## Ti2ZnN (space group P63/mmc), +2.4% [1-100] uniaxial strain
MACE-MPA-0 (machine-learned potential) results
remark: without LO-TO splitting
highest phonon wavenumber at q = 0 (without LO–TO splitting): 486 1/cm